{"formula": "zinc oxide", "case": "nearest-neighbor In_Zn–Cu_Zn pair, charge +1, spin 1/2, about C1 symmetry, nucleus: Cu with 4 O at 1.91 to 2.14 Å, part of the defect and with the most spin", "xc": "DFT-HSE06", "remark": "transition-metal guests' couplings missed their lab check; much of the isotropic part may be the PAW potential's error; the orbital term is left out, and may be large", "⁶³Cu A-tensor eigenvalue with the smallest absolute value [MHz]": 7.93, "⁶³Cu principal hyperfine coupling constant (intermediate in magnitude) [MHz]": 133, "⁶³Cu principal hyperfine coupling constant (largest in magnitude) [MHz]": -790, "core spin-polarization contribution to A_iso(⁶³Cu) [MHz]": -242}